Q: What does revTPSS give for RbFeCl₃ [#221]?
A: The net magnetic moment μ is 0.00 μB/atom.

Task: estimate the HSE06+D3 result for C4H8N2O2Se [P-1] (at 3 GPa).
Answer: cell volume per atom 8.5 Å³/atom

Task: estimate the PBEsol result for SrIrNi [#74] (uniaxial [100] strain of +1.6%).
Answer: N(E) within ~0.2 eV of EF 0.755 states/eV per atom, strain energy 2.322 meV per atom and uniaxial stress (tension positive) 2.278 GPa

Q: What does vdW-DF3-opt1 give for NiAgCu₂ [#10]?
A: The cell volume per atom is 12.5 Å³/atom.